First-principles data

r2SCAN+rVV10 with HSE06 band edges gives Fm-3m TiN(100) on Fd-3m ZnAl2O4(100) (remark: this method failed a lab check: a barrier's change between two metals on one substrate) an n-type Schottky barrier of 2.08 eV and a p-type Schottky barrier of 3.96 eV. r2SCAN+rVV10 with HSE06 band edges gives the tetragonal CuAl$_2$(211)/SnSe(010) (Cmcm) contact (remark: this method failed a lab check: a barrier's change between two metals on one substrate) an n-type Schottky barrier of 0.01 eV and a p-type Schottky barrier of 0.48 eV. r2SCAN+rVV10 with HSE06 band edges gives the tetragonal TiSb$_2$(101)/tetragonal AgAuF$_4$(110) contact (remark: this method failed a lab check: a barrier's change between two metals on one substrate) an n-type Schottky barrier of 0.79 eV and a p-type Schottky barrier of 1.51 eV. r2SCAN+rVV10 with HSE06 band edges predicts that the hexagonal SrPd$_5$(10$\bar{1}$0)/tetragonal InGaP$_2$(001) [zincblende (100)] contact (remark: this method failed a lab check: a barrier's change between two metals on one substrate) has an n-type Schottky barrier of 1.00 eV and a p-type Schottky barrier of 0.78 eV. r2SCAN+rVV10 with HSE06 band edges predicts that the PdBi$_2$–1L-WS$_2$ interface (remark: this method failed a lab check: a barrier's change between two contacts, against spectra) has an n-type Schottky barrier of 0.364 eV and a p-type Schottky barrier of 1.702 eV. r2SCAN with HSE06 band edges gives WRh3 on SiGe(001) (remark: this method failed its lab check) an n-type Schottky barrier of 0.74 eV and a p-type Schottky barrier of 0.29 eV. r2SCAN+rVV10 with HSE06 band edges predicts that the cubic LaSb(100)/cubic ZrO$_2$(111) contact (remark: this method failed a lab check: a barrier's change between two metals on one substrate) has an n-type Schottky barrier of 0.88 eV and a p-type Schottky barrier of 4.11 eV. r2SCAN+rVV10 with HSE06 band edges predicts that the cubic TbHg(100)/orthorhombic Ta$_3$N$_5$(110) contact (remark: this method failed a lab check: a barrier's change between two metals on one substrate; 4f levels left out) has an n-type Schottky barrier of 0.10 eV and a p-type Schottky barrier of 2.13 eV. r2SCAN with HSE06 band edges predicts that the Ti$_5$Ge$_3$/InP(110) metal-semiconductor junction (remark: this method failed a lab check: a barrier's change between two contacts on one III–V crystal; this method failed a lab check: a barrier's change between two nitrides or other such compounds on Si or Ge) has an n-type Schottky barrier of 0.22 eV and a p-type Schottky barrier of 1.12 eV. r2SCAN+rVV10 with HSE06 band edges gives the hexagonal LaCu$_2$(0001)/orthorhombic Sb$_2$S$_3$(100) contact (remark: this method failed a lab check: a barrier's change between two metals on one substrate) an n-type Schottky barrier of 0.92 eV and a p-type Schottky barrier of 0.87 eV. r2SCAN with HSE06 band edges predicts that the ErSi/Si(100) metal-semiconductor junction, with interfacial Ga (remark: this method failed its lab check; 4f levels left out) has an n-type Schottky barrier of 0.52 eV and a p-type Schottky barrier of 0.60 eV. r2SCAN with HSE06 band edges predicts that the RhSb/Si(100) metal-semiconductor junction (remark: this method failed its lab check) has an n-type Schottky barrier of 0.59 eV and a p-type Schottky barrier of 0.53 eV. r2SCAN with HSE06 band edges gives PtSn4 on AlGaAs2(110) (remark: this method failed its lab check) an n-type Schottky barrier of 1.05 eV and a p-type Schottky barrier of 0.69 eV. r2SCAN+rVV10 with HSE06 band edges predicts that Pbam Ti9Se2(010) on Pa-3 SrN2O6(100) (remark: this method failed a lab check: a barrier's change between two metals on one substrate) has an n-type Schottky barrier of 0.77 eV and a p-type Schottky barrier of 5.01 eV. r2SCAN+rVV10 with HSE06 band edges gives the cubic LaMg(100)/tetragonal PbTiO$_3$(100) contact (remark: this method failed a lab check: a barrier's change between two metals on one substrate) an n-type Schottky barrier of 0.18 eV and a p-type Schottky barrier of 2.68 eV. r2SCAN+rVV10 with HSE06 band edges gives a Tl(0001)/Al$_2$O$_3$(11$\bar{2}$0) (corundum structure) stack an n-type Schottky barrier of 2.53 eV. r2SCAN+rVV10 with HSE06 band edges predicts that the hexagonal La(0001)/trigonal Ge$_2$Sb$_2$Te$_5$(0001) contact (remark: this method failed a lab check: a barrier's change between two metals on one substrate) has an n-type Schottky barrier of 0.14 eV and a p-type Schottky barrier of 0.19 eV. r2SCAN with HSE06 band edges gives the Y$_3$Si$_5$/Ga$_2$AsP(001) metal-semiconductor junction (remark: this method failed a lab check: a barrier's change between two contacts on one III–V crystal; this method failed a lab check: a barrier's change between two nitrides or other such compounds on Si or Ge) an n-type Schottky barrier of 0.70 eV and a p-type Schottky barrier of 1.11 eV. r2SCAN with HSE06 band edges gives the Lu$_3$Si$_5$/Si(100) metal-semiconductor junction, with interfacial In (remark: this method failed its lab check) an n-type Schottky barrier of 0.08 eV and a p-type Schottky barrier of 1.04 eV. r2SCAN with HSE06 band edges predicts that the PtSn/β-Ga$_2$O$_3$(100) metal-semiconductor junction (remark: this method failed its lab check) has an n-type Schottky barrier of 0.42 eV and a p-type Schottky barrier of 3.77 eV. r2SCAN with hybrid band edges predicts that the a-Si$_{0.8}$Al$_{0.2}$O$_{0.42}$N$_{0.99}$–GaN interface (remark: a learned potential made the glass; this method failed a lab check: barrier for electrons) has a conduction band offset (Si$_{0.8}$Al$_{0.2}$O$_{0.42}$N$_{0.99}$ relative to GaN) of 2.069 eV. r2SCAN+rVV10 with HSE06 band edges predicts that the cubic Cu(110)/orthorhombic LaYO$_3$(001) contact (remark: this method failed a lab check: a barrier's change between two metals on one substrate) has an n-type Schottky barrier of 2.82 eV and a p-type Schottky barrier of 3.53 eV. r2SCAN with HSE06 band edges gives the Be$_4$B/Si(111) metal-semiconductor junction (remark: this method failed its lab check) an n-type Schottky barrier of 0.37 eV and a p-type Schottky barrier of 0.75 eV. r2SCAN with HSE06 band edges predicts that HfMo2 on AlN(0001) (remark: this method failed its lab check) has an n-type Schottky barrier of 2.86 eV and a p-type Schottky barrier of 2.75 eV. r2SCAN+rVV10 with HSE06 band edges gives the cubic HfN(100)/trigonal CaMg$_2$N$_2$(0001) contact (remark: this method failed a lab check: a barrier's change between two metals on one substrate) an n-type Schottky barrier of 0.43 eV and a p-type Schottky barrier of 2.88 eV. r2SCAN+rVV10 with HSE06 band edges predicts that the hexagonal TaS$_2$(0001)/tetragonal Sr$_3$SiO$_5$(101) contact (remark: this method failed a lab check: a barrier's change between two metals on one substrate) has an n-type Schottky barrier of 3.92 eV and a p-type Schottky barrier of 1.70 eV. r2SCAN with HSE06 band edges gives the TiSi/Si(111) metal-semiconductor junction, with interfacial H (remark: this method failed its lab check) an n-type Schottky barrier of 0.40 eV and a p-type Schottky barrier of 0.72 eV. r2SCAN with HSE06 band edges gives the NiB/4H-SiC(000$\bar{1}$) metal-semiconductor junction (remark: this method failed its lab check) an n-type Schottky barrier of 1.21 eV and a p-type Schottky barrier of 1.92 eV. r2SCAN with HSE06 band edges predicts that the Ni$_3$Si/Si(100) metal-semiconductor junction, with interfacial Er (remark: this method failed its lab check; 4f levels left out) has an n-type Schottky barrier of 0.25 eV and a p-type Schottky barrier of 0.87 eV. r2SCAN with HSE06 band edges predicts that the Ni$_3$Sn$_4$/AlGaN$_2$(000$\bar{1}$) metal-semiconductor junction (remark: this method failed its lab check) has an n-type Schottky barrier of 2.22 eV and a p-type Schottky barrier of 1.96 eV. r2SCAN with HSE06 band edges predicts that the In/In$_2$AsP(001) metal-semiconductor junction (remark: this method failed a lab check: a barrier's change between two contacts on one III–V crystal; this method failed a lab check: a barrier's change between two nitrides or other such compounds on Si or Ge) has an n-type Schottky barrier of 0.09 eV and a p-type Schottky barrier of 0.66 eV. HSE06 predicts that boron replacing silicon at the interface between WSi$_2$(110) and Si(001) (1.12×10¹⁴ per cm²) (remark: an idealized interface; the same calculation in r2SCAN failed its lab check) has an electron barrier height of 0.76 eV and a hole barrier height of 0.39 eV.